Calculated properties

low-density a-InGaZnO4 (ρ = 5.24 g/cm³), In atom (bonded to 6 O; 3.62 Å from the defect) at interstitial H (charge +1; as a hydroxyl; nearest metals Zn at 2.6 Å, Zn at 2.6 Å, In at 2.8 Å, In at 2.9 Å and Ga at 3.2 Å)
functional: LAK on r2SCAN geometries
remark: such values missed their lab check, which had only other elements; a learned potential made the glass
indium-115 quadrupolar coupling C_Q: 125 MHz